Calculated properties

At the r2SCAN+D3(BJ)-ATM level, Cs₂WBr₆ (cesium hexabromotungstate(IV)) (Fm3̄m, no. 225) shows a DOS near EF (about ±0.2 eV) of 1.328 states/eV per atom. At the PBEsol level, BeLiAs (P6₃mc, no. 186) shows a c13 of 24.64 GPa, a c33 of 147.1 GPa, a c44 of 64.75 GPa, a Voigt-Reuss-Hill Poisson ratio ν_VRH of 0.165, a vL (polycrystal) of 6.427 km s⁻¹ and a polycrystalline transverse sound velocity of 4.070 km s⁻¹. According to PBEsol, the neutral Pt vacancy (V(Pt)) (site 3 of 5) in Pt₁₄MnNb (P4/mmm, no. 123) (32-atom cell, μi = μi(pure element)) has a formation energy E_f of 1.94 eV. At the PBEsol level, CuIrSc₂ (Fm3̄m, no. 225) shows a DOS near EF (about ±0.4 eV) of 0.594 states/eV per atom. At the r2SCAN level, the (001) surface of TiAu2Zn2 (Cmcm) (8.6 Å film) shows a work function φ of 4.49 eV. At the PBEsol level, BiGdO₄ (P2₁/c, no. 14) shows a magnetic moment of 1.17 μB/atom. According to PBEsol, Sr₂Ca₂SbBiO(100) (I4mm, no. 107) (4.8 Å thick layer) has an electron affinity (EA) of 2.46 eV. At the r2SCAN+SOC level, Al₁₉MgMo₄ (C2, no. 5) (well-separated dopants) shows a DOS near EF (about ±0.4 eV) of 0.212 states/eV per atom. At the r2SCAN level, Pd₃Hf₅(110) (P4/mmm, no. 123) (9.1 Å thick layer) shows a work function φ of 3.86 eV. According to LDA, Ni₄Pt₂Co(112̄0) (R3m, no. 160) (6.5 Å thick layer) has a magnetic moment of 0.78 μB/atom. According to rev-vdW-DF2, Ga₄Au₂Sc₃ (C2/m, no. 12) has a theoretical energy gap of 0.00 eV. At the r2SCAN level, a Pb substitutional on Al (Pb(Al)) (next to 10 Al and 2 Ta) in Al₇Ta (Fm3̄m, no. 225) (1 out of 56) shows an a-axis length of 8.035 angstrom, a mean distance between the dopant and its 12 nearest neighbours of 2.950 angstrom and a ΔV_atom/V_atom of 1.321 %. According to HSE06, the (100) surface of MgLaZnIn2 (I-4m2) (4.5 Å film) has a DOS near EF (about ±0.2 eV) of 0.401 states/eV per atom. At the TM level, a neutral Ga-on-Ir antisite in IrZnGa4 (I4/mcm) (24-atom cell) shows a DOS near EF (about ±0.4 eV) of 0.372 states/eV per atom. According to HSE06, MgYRh2SnSi (C2/m) (remark: doubtful: it includes the strain energy of another functional's geometry) has an enthalpy of formation of -0.94 eV/atom. At the PBEsol level, the neutral Si vacancy (V(Si)) (site 4 of 4) in Pd₃IrNb₄Si₄ (Pm, no. 6) (24-atom simulation cell) shows a DOS near EF (about ±0.4 eV) of 0.551 states/eV per atom. At the HISS+SOC level, the (110) surface of Sc5Se4S (I4/m) (12.0 Å film) shows a work function φ of 2.77 eV. At the PBEsol level, TaAgS₃ (Cmcm, no. 63) shows a DOS near EF (about ±0.4 eV) of 0.073 states/eV per atom. At the HSE06 level, a (110) film of Cs2In2As2S (about 12 Å thick (on the ordered crystal's own axes), with K for the outermost Cs) shows an electron affinity (EA) of 2.45 eV. At the PBEsol+DMFT level, tetragonal Nb₄N₃ shows a maximum dynamically screened moment of a d shell in the paramagnetic state of 0.102 μB and a largest equal-time local magnetic moment of any d shell of 1.631 μB. According to HSE06, a Re substitutional on Mg (Re(Mg)) in spinel dimagnesium silicate (1 out of 8) (remark: doubtful: it includes the strain energy of another functional's geometry) has a ΔE_sub of 6.66 eV. According to r2SCAN+SOC, a neutral Bi-on-Pd antisite in PtPd3Bi8 (R-3) (24-atom cell) has a DOS near EF (about ±0.4 eV) of 0.443 states/eV per atom. According to PET-MAD-S 1.6 (machine-learned potential), SrPdAuSi2 (I-4m2) (remark: without LO-TO splitting) has a highest optical phonon frequency at Γ of 330 1/cm. According to r2SCAN+SOC, NbHf₂CN₂ (I4mm, no. 107) (remark: doubtful: it includes the strain energy of another functional's geometry) has an enthalpy of formation of -1.44 eV/atom.